First-principles data

| formula | system | functional | remark | result |
|---|---|---|---|---|
| amorphous In-Ga oxide (In:Ga = 1:2) | O atom (bonded to 2 In and 2 Ga; 2.74 Å from the defect) at interstitial H (charge -1; as a hydroxyl; nearest metals Ga at 2.5 Å, In at 2.6 Å, Ga at 2.6 Å, In at 2.8 Å and Ga at 2.9 Å) | LAK on r2SCAN geometries | such values missed their lab check; a learned potential made the glass; metals trap two of the electrons, and in HSE06 such forms are almost never as stable as charge +1; includes a lasting rearrangement of the glass | electric quadrupole coupling constant C_Q of the O-17 nucleus 3.18 MHz |
| amorphous 4:2:3 indium-gallium-zinc oxide | O atom (bonded to 2 In and 2 Zn at 1.92 to 2.35 Å), defect-free, quenched sample 4 | DFT (r2SCAN) | such values missed their lab check; a learned potential made the glass | electric quadrupole coupling constant C_Q of the O-17 nucleus 4.52 MHz; asymmetry ηQ of the quadrupole coupling tensor 0.43 |
| a-InZnO (In:Zn = 1:3) | O atom (bonded to 4 Zn at 1.96 to 2.18 Å), defect-free, quenched sample 4 | r2SCAN with semicore states | such values missed their lab check; a learned potential made the glass | electric quadrupole coupling constant C_Q of the O-17 nucleus 2.92 MHz |
| a-InGaZnO₄ | O atom (neighbours Ga at 1.83 Å (which has 4 O), Zn at 1.97 Å (5 O), Ga at 2.00 Å (4 O); 2.43 Å from the defect) at interstitial H (charge -1; as H on metal; nearest metals Ga at 1.6 Å, Ga at 2.6 Å, In at 2.7 Å, Zn at 2.9 Å and Ga at 3.0 Å) | HSE06 on r2SCAN geometries | such values missed their lab check; a learned potential made the glass; usually not the lowest form at this charge | electric quadrupole coupling constant C_Q of the O-17 nucleus 5.15 MHz; asymmetry ηQ of the quadrupole coupling tensor 0.62 |
| amorphous 1:4:1 indium-gallium-zinc oxide | O atom (bonded to 3 Ga at 1.83 to 1.99 Å), defect-free, quenched sample 1 | LAK on r2SCAN geometries | such values missed their lab check; a learned potential made the glass | electric quadrupole coupling constant C_Q of the O-17 nucleus 5.22 MHz |
| amorphous In-Ga oxide (In:Ga = 3:1) | O atom (bonded to 2 In and 1 Ga; 3.10 Å from the defect) at an O vacancy holding two H (charge 0; as two H on metals; the missing O was bonded to 1 In and 2 Ga; nearest metals Ga at 1.8 Å, In at 2.2 Å, Ga at 2.5 Å, Ga at 2.9 Å and Ga at 3.5 Å) | DFT (r2SCAN) | such values missed their lab check; a learned potential made the glass | electric quadrupole coupling constant C_Q of the O-17 nucleus -5.31 MHz; asymmetry ηQ of the quadrupole coupling tensor 0.65 |
| amorphous In-Ga-Zn oxide (In:Ga:Zn = 2:2:1) | O atom (of a hydroxyl; neighbours Ga at 1.83 Å (which has 4 O), In at 2.16 Å (6 O); H at 1.004 Å; 1.0 Å from the defect) at interstitial H (charge +1; as a hydroxyl; nearest metals Ga at 2.3 Å, Ga at 2.5 Å, Ga at 2.6 Å, In at 2.7 Å and In at 3.5 Å) | DFT (r2SCAN) | such values missed their lab check; a learned potential made the glass; includes a lasting rearrangement of the glass | electric quadrupole coupling constant C_Q of the O-17 nucleus 5.46 MHz; asymmetry ηQ of the quadrupole coupling tensor 0.61 |
| amorphous 2:1:1 indium-gallium-zinc oxide | O atom (bonded to 3 In and 1 Zn; 2.66 Å from the defect) at interstitial H (charge -1; as H on metal; nearest metals In at 1.9 Å, In at 1.9 Å, In at 2.9 Å, Zn at 3.3 Å and Ga at 3.4 Å) | HSE06 on r2SCAN geometries | such values missed their lab check; a learned potential made the glass; usually not the lowest form at this charge; the sign means little, as η is near 1 | electric quadrupole coupling constant C_Q of the O-17 nucleus -2.74 MHz |
| a-InZnO (In:Zn = 2:1) | O atom (bonded to 3 In and 1 Zn; 3.02 Å from the defect) at an O vacancy holding one H (charge +1; as H on metal; the missing O was bonded to 3 In and 1 Zn; nearest metals Zn at 1.8 Å, In at 2.1 Å, In at 2.3 Å, In at 2.6 Å and In at 3.4 Å) | DFT (r2SCAN) | such values missed their lab check; a learned potential made the glass | electric quadrupole coupling constant C_Q of the O-17 nucleus 3.28 MHz; asymmetry ηQ of the quadrupole coupling tensor 0.63 |
| amorphous In-Ga-Zn oxide (In:Ga:Zn = 4:1:1) | O atom (bonded to 2 In and 1 Ga at 1.82 to 2.30 Å), defect-free, quenched sample 3 | HSE06 on r2SCAN geometries | such values missed their lab check; a learned potential made the glass | electric quadrupole coupling constant C_Q of the O-17 nucleus 4.78 MHz |
| amorphous Ga-Zn oxide (Ga:Zn = 1:1) | O atom (bonded to 1 Ga and 2 Zn; 2.78 Å from the defect) at an O vacancy (charge +2; the missing O was bonded to 1 Ga and 3 Zn; nearest metals Ga at 2.5 Å, Zn at 2.6 Å, Zn at 2.7 Å, Zn at 2.8 Å and Ga at 3.6 Å) | HSE06 on r2SCAN geometries | such values missed their lab check; a learned potential made the glass; includes a lasting rearrangement of the glass; the sign means little, as η is near 1 | electric quadrupole coupling constant C_Q of the O-17 nucleus -5.30 MHz |
| a-InGaO (In:Ga = 1:1) | O atom (bonded to 2 In and 1 Ga at 1.83 to 2.13 Å), defect-free, quenched sample 2 | DFT (r2SCAN) | such values missed their lab check; a learned potential made the glass | electric quadrupole coupling constant C_Q of the O-17 nucleus 5.55 MHz; asymmetry ηQ of the quadrupole coupling tensor 0.24 |
| a-InZnO (In:Zn = 1:1) | O atom (bonded to 2 In and 2 Zn; 3.44 Å from the defect) at interstitial H (charge -1; as H on metal; nearest metals In at 1.8 Å, Zn at 2.3 Å, Zn at 2.6 Å, Zn at 2.7 Å and In at 3.2 Å) | DFT (r2SCAN) | such values missed their lab check; a learned potential made the glass; usually not the lowest form at this charge | electric quadrupole coupling constant C_Q of the O-17 nucleus 2.86 MHz; asymmetry ηQ of the quadrupole coupling tensor 0.46 |
| amorphous 3:2:1 indium-gallium-zinc oxide | O atom (bonded to 1 In, 1 Ga and 1 Zn; 3.19 Å from the defect) at an O vacancy holding two H (charge +2; as one H on metal and a hydroxyl; the missing O was bonded to 2 In and 1 Zn; nearest metals In at 1.9 Å, Zn at 2.3 Å, In at 2.6 Å, Ga at 2.9 Å and Ga at 3.3 Å) | LAK on r2SCAN geometries | such values missed their lab check; a learned potential made the glass | electric quadrupole coupling constant C_Q of the O-17 nucleus 3.62 MHz |
| amorphous 1:3:2 indium-gallium-zinc oxide | O atom (bonded to 1 In, 1 Ga and 1 Zn at 1.85 to 2.10 Å), defect-free, quenched sample 1 | LAK on r2SCAN geometries | such values missed their lab check; a learned potential made the glass | electric quadrupole coupling constant C_Q of the O-17 nucleus 4.75 MHz |
| amorphous In-Ga-Zn oxide (In:Ga:Zn = 10:1:1) | O atom (neighbours Ga at 1.87 Å (which has 4 O), In at 2.09 Å (5 O), In at 2.10 Å (4 O); 2.35 Å from the defect) at an O vacancy (charge 0; the missing O was bonded to 3 In; nearest metals In at 1.7 Å, In at 2.1 Å, In at 2.1 Å, In at 3.1 Å and In at 3.6 Å) | HSE06 on r2SCAN geometries | such values missed their lab check; a learned potential made the glass | electric quadrupole coupling constant C_Q of the O-17 nucleus 4.55 MHz; asymmetry ηQ of the quadrupole coupling tensor 0.12 |